We ran ωB97M-V//r²SCAN+rVV10 on AlMe3 adsorbed on α-cristobalite SiO2(101) with 4.9 OCH3 per nm² (coverage 0.61 per nm², reacted: split into AlC2H6 (on O) and C2H6 (with CH3 from the surface, unbound), 1 Al-C bond opened) (remark: not checked against measurements; counts from the monomer, though the vapour can be largely dimers; other products may be lower) and found that its reactive adsorption energy from the gas (negative if exothermic) is -3.28 eV.